Calculated properties

* YPbCsO$_3$ (P2$_1$/m): r2SCAN+rVV10 volume 19.7 Å3/atom
* HgMg$_3$S$_4$ (Pmn2$_1$), H interstitial: r2SCAN with HSE06 band edges no. of unpaired electrons for defect charge +1 0.00, no. of unpaired electrons for defect charge 0 1, no. of unpaired electrons for defect charge -1 0.00
* Rb$_2$SbB$_3$O$_8$ (P2$_1$/c), vacant Rb site, at (0.25, 0.1, 0.02) on a 4e lattice site: r2SCAN with HSE06 band edges (remark: further charges may be stable) (0/1-) CTL above the VBM 1.71 eV, (0/1-) CTL below the CBM 3.96 eV
* C$_{12}$H$_9$I$_2$N$_3$Pb (Cc), (20-1) face, H termination above H and C$_2$HI, from the bulk band edges: r2SCAN+rVV10 ionization potential (IP) 5.33 eV